triclinic Cu2ZnSiTe4 (P1) was studied in hybrid DFT (HSE06), where its calculated band gap equals 0.93 eV. Measurements on Cu2ZnSiTe4 (stannite, I-42m) find a band gap of 1.47 eV (300 K, direct).

Within hybrid DFT (HSE06), cubic GeHfO3 (Pm-3m) (at 6 GPa) is found to have a calculated band gap of 2.68 eV.

Within hybrid DFT (HSE06), monoclinic Sc4As2Se3 (C2/m) (+3% uniaxial strain along [010]) is found to have a calculated band gap of 0.91 eV.

BaCuSeF (P4/nmm) was studied in hybrid DFT (HSE06), where its calculated band gap equals 2.62 eV. Experiment gives it a band gap of 3.0 eV (298 K, bulk sample, undoped).

α2-Ti3Al (+1.2% biaxial strain in the (10-10) plane) was studied in HISS, where its calculated band gap equals 0.00 eV. Experimentally, unstrained Ti3Al (P63/mmc) has a band gap of 0 eV (metallic, no gap).

rhombohedral Co3CuAl3 (R3m) was studied in GAM, where its calculated band gap equals 0.00 eV.

Sn2Cu5S7 (C2) (+2.4% biaxial strain in the (100) plane) was studied in DFT-LDA, where its calculated band gap equals 0.00 eV. In the lab, Sn2Cu5S7 (C2) shows an optical gap of 1.45 eV (film, 298 K, slight Cu2-xS impurity, Tauc plot).

Within HSE06+D3, monoclinic ordered GaTe0.25Se0.75 (Cm) is found to have a calculated band gap of 1.64 eV.

orthorhombic ordered SnS0.2Te0.8 (Imm2) (on the lattice of Ge5STe4) was studied in hybrid DFT (HSE06), where its calculated band gap equals 0.00 eV.

Within r2SCAN+D3(BJ), Na6Si2O7 (P2/c) (+1% biaxial strain in the (001) plane) is found to have a calculated band gap of 3.98 eV.

Within r2SCANh, triclinic C9H8BrNS (P-1) is found to have a calculated band gap of 2.85 eV.

Within DFT (r2SCAN), cubic In7Te (Fm-3m) (-0.75% uniaxial strain along [110]) is found to have a calculated band gap of 0.00 eV.

orthorhombic MnGaAl3 (Imma) (+1.5% biaxial strain in the (001) plane, other dimensions held) was studied in PBEsol+DMFT, where its calculated band gap equals 0.00 eV.

monoclinic GaBr2 (C2/m) (at 3 GPa) was studied in DFT-LDA, where its calculated band gap equals 2.12 eV.

tetragonal BeCu2GeS4 (I-4) (-0.5% biaxial strain in the (001) plane) was studied in HSE12s, where its calculated band gap equals 2.62 eV.

tetragonal K5AgO2Se (P4/mmm) was studied in hybrid DFT (HSE06), where its calculated band gap equals 2.77 eV.

Within DFT-LDA, tetragonal V4Mo3Rh (P4/mmm) is found to have a calculated band gap of 0.00 eV.

Within optB88-vdW, orthorhombic Ti3Ni3Ge2Si (Imm2) is found to have a calculated band gap of 0.67 eV.

Within hybrid DFT (HSE06), rhombohedral TmInTe2 (R-3m) is found to have a calculated band gap of 0.00 eV.

Within DFT (r2SCAN), monoclinic ScMo5 (C2/m) is found to have a calculated band gap of 0.00 eV.

Ba2AlNbO6 (Fm-3m) (+1% biaxial strain in the (111) plane) was studied in DFT (PBEsol), where its calculated band gap equals 2.99 eV.

cubic Ti4IrRh3As4 (P-43m) was studied in hybrid DFT (HSE06), where its calculated band gap equals 1.71 eV.

rock-salt VN (Fm-3m) (at 12 GPa) was studied in GW (G0W0 from PBEsol), where its calculated band gap equals 0.00 eV. As measured, VN (NaCl type, Fm-3m) at ambient pressure has a band gap of 0 eV (a metal, no gap).

triclinic Y4N2STeSe (P1) was studied in DFT-LDA, where its calculated band gap equals 0.94 eV.

Within r2SCAN+rVV10, orthorhombic LaPt4In (Cmmm) is found to have a calculated band gap of 0.00 eV.

orthorhombic C6H10N2O4 (Ibam) (at 3 GPa) was studied in r2SCAN+D3(BJ), where its calculated band gap equals 1.55 eV.

Within sX-LDA, rhombohedral CuInSi2O6 (R3) is found to have a calculated band gap of 2.81 eV.

Within r2SCAN+D3(BJ), tetragonal O (I4/mmm) is found to have a calculated band gap of 0.00 eV.

Within HISS, monoclinic Cd2Pt6Si (C2/m) is found to have a calculated band gap of 0.00 eV.

tetragonal K3AlF6 (I4/m) was studied in PBEsol+D3(BJ), where its calculated band gap equals 6.81 eV.

rhombohedral Sr3As2O8 (R-3m) was studied in HSE06@PBE, where its calculated band gap equals 6.05 eV.

Within hybrid DFT (HSE06), β-quartz GeO2 is found to have a calculated band gap of 5.27 eV. Measurements on GeO2 (amorphous) find an optical gap of 5.6 eV (absorption edge, fused glass).